Computed values

When ZrTe (space group P-6m2) (r2SCAN structure) is calculated with r2SCAN + SOC + Boltzmann transport with a constant mean free path (remark: the same calculation in r2SCAN missed its lab check; its Fermi surface is small, so slight doping could change this greatly), the apparent carrier density from the size of the mean Hall coefficient at 295 K is 0.0489 ×10²² cm⁻³ and the Hall mobility at 295 K per nm of mean free path is 7.21 cm²/(V s).

We ran LAK + Boltzmann transport with a constant mean free path on LaAg3Al2 (space group P6/mmm) (r2SCAN structure) (remark: the same calculation in r2SCAN missed its lab check) and found that its apparent carrier density from the size of the mean Hall coefficient at 295 K is 3.04 ×10²² cm⁻³ and its Hall mobility at 295 K per nm of mean free path is 1.41 cm²/(V s).

We ran LAK + Boltzmann transport with a constant mean free path on Nb3Al2N (space group No. 213) (crystal structure from r2SCAN) (remark: the same calculation in r2SCAN missed its lab check) and found that its apparent carrier density from the size of the mean Hall coefficient at 295 K is 0.389 ×10²² cm⁻³ and its Hall mobility at 295 K per nm of mean free path is 3.97 cm²/(V s).

We ran HSE06 + Boltzmann transport with a constant mean free path on ScNiGa2 (space group No. 63) (relaxed using the r2SCAN functional, a the shortest axis and b the longest) (remark: the same calculation in r2SCAN missed its lab check) and found that its apparent carrier density from the size of the mean Hall coefficient at 295 K is 1.72 ×10²² cm⁻³ and its Hall mobility at 295 K per nm of mean free path is 2.39 cm²/(V s).

When W2As3 (space group No. 12) (structure optimized with r2SCAN, axes chosen so that a > c > b) is calculated with PBEsol + Boltzmann transport with a constant mean free path (remark: the same calculation in r2SCAN missed its lab check), the apparent carrier density from the size of the mean Hall coefficient at 295 K is 2.29 ×10²² cm⁻³ and the Hall mobility at 295 K per nm of mean free path is 0.951 cm²/(V s).

When Mg3In (space group No. 194) (crystal structure from r2SCAN) is calculated with HSE06 + Boltzmann transport with a constant mean free path (remark: the same calculation in r2SCAN missed its lab check; the mean Hall coefficient's sign depends on the scattering that is assumed), the apparent carrier density from the size of the mean Hall coefficient at 295 K is 3.54 ×10²² cm⁻³ and the Hall mobility at 295 K per nm of mean free path is 1.70 cm²/(V s).

We ran HSE06 + Boltzmann transport with a constant mean free path on La3GaBr3 (space group No. 221) (crystal structure from r2SCAN) (remark: the same calculation in r2SCAN missed its lab check; without dispersion, so weakly bound layers or chains may lie too far apart) and found that its apparent carrier density from the size of the mean Hall coefficient at 295 K is 0.762 ×10²² cm⁻³ and its Hall mobility at 295 K per nm of mean free path is 1.68 cm²/(V s).

We ran PBEsol + Boltzmann transport with a constant mean free path on Nb2SnC MAX phase (crystal structure from r2SCAN) (remark: the same calculation in r2SCAN missed its lab check) and found that its apparent carrier density from the size of the mean Hall coefficient at 295 K is 3.43 ×10²² cm⁻³ and its Hall mobility at 295 K per nm of mean free path is 1.61 cm²/(V s).

We ran r2SCAN + SOC + Boltzmann transport with a constant mean free path on LuB12 (space group Fm-3m) (r2SCAN structure) (remark: the same calculation in r2SCAN missed its lab check) and found that its apparent carrier density from the size of the mean Hall coefficient at 295 K is 1.34 ×10²² cm⁻³ and its Hall mobility at 295 K per nm of mean free path is 2.53 cm²/(V s).

We ran PBEsol + Boltzmann transport with a constant mean free path on ZrNiP2 (space group No. 129) (crystal structure from r2SCAN) (remark: the same calculation in r2SCAN missed its lab check; so anisotropic that a polycrystal's value can lie far from the mean) and found that its apparent carrier density from the size of the mean Hall coefficient at 295 K is 3.42 ×10²² cm⁻³ and its Hall mobility at 295 K per nm of mean free path is 0.914 cm²/(V s).

When BaAs3 (space group No. 12) (r2SCAN-relaxed structure, c < b < a) is calculated with r2SCAN + SOC + Boltzmann transport with a constant mean free path (remark: the same calculation in r2SCAN missed its lab check; without dispersion, so weakly bound layers or chains may lie too far apart; its Fermi surface is small, so slight doping could change this greatly; it has a gap, or nearly one, in some functional, so may be no metal; so anisotropic that a polycrystal's value can lie far from the mean), the apparent carrier density from the size of the mean Hall coefficient at 295 K is 0.0209 ×10²² cm⁻³ and the Hall mobility at 295 K per nm of mean free path is 7.39 cm²/(V s).

We ran r2SCAN + Boltzmann transport with a constant mean free path on body-centered cubic Hg (crystal structure from r2SCAN) (remark: this method missed its lab check; the lattice has imaginary phonons at 295 K in one or more functionals) and found that its apparent carrier density from the size of the mean Hall coefficient at 295 K is 0.793 ×10²² cm⁻³ and its Hall mobility at 295 K per nm of mean free path is 3.33 cm²/(V s).

When KRh2As2 (space group No. 139) (crystal structure from r2SCAN) is calculated with LAK + Boltzmann transport with a constant mean free path (remark: the same calculation in r2SCAN missed its lab check; so anisotropic that a polycrystal's value can lie far from the mean), the apparent carrier density from the size of the mean Hall coefficient at 295 K is 0.820 ×10²² cm⁻³ and the Hall mobility at 295 K per nm of mean free path is 3.04 cm²/(V s).

We ran LAK + Boltzmann transport with a constant mean free path on Lu3Os (space group No. 62) (DFT-r2SCAN optimised structure, c0 < a0 < b0) (remark: the same calculation in r2SCAN missed its lab check) and found that its apparent carrier density from the size of the mean Hall coefficient at 295 K is 0.772 ×10²² cm⁻³ and its Hall mobility at 295 K per nm of mean free path is 2.35 cm²/(V s).

We ran r2SCAN + Boltzmann transport with a constant mean free path on cubic Laves phase NaAu2 (crystal structure from r2SCAN) (remark: this method missed its lab check; the bands' parts of the mean Hall coefficient nearly cancel, so unequal scattering could change even its sign) and found that its apparent carrier density from the size of the mean Hall coefficient at 295 K is 3.92 ×10²² cm⁻³ and its Hall mobility at 295 K per nm of mean free path is 1.04 cm²/(V s).

When ZrNbP (space group No. 62) (r2SCAN cell and atomic positions, with c > a > b) is calculated with r2SCAN + Boltzmann transport with a constant mean free path (remark: this method missed its lab check; the bands' parts of the mean Hall coefficient nearly cancel, so unequal scattering could change even its sign), the apparent carrier density from the size of the mean Hall coefficient at 295 K is 1.51 ×10²² cm⁻³ and the Hall mobility at 295 K per nm of mean free path is 2.12 cm²/(V s).